First-principles data

formula	symmetry	method	isotropic aggregate VP [km/s]	S-wave velocity of the polycrystalline material [km/s]	elastic Debye temperature θD [K]	measured
B2 ScRu	Pm3̄m, cubic	PET-OMAD-S (machine-learned potential)	5.190	2.525	336.3	-
Cr	Im-3m	PET-MAD-S 1.6 (machine-learned potential)	6.518	4.040	588.5	longitudinal speed of sound 6622 m/s (bcc, polycrystal), transverse speed of sound 3860 m/s, Debye temperature 630 K (bcc)
NiB	Pm3̄m, cubic	SevenNet-l3i5 (machine-learned potential)	7.213	1.683	290.5	-
SiGe	P6₃/mmc, hexagonal	GFN1-xTB (tight binding)	5.805	2.796	353.3	-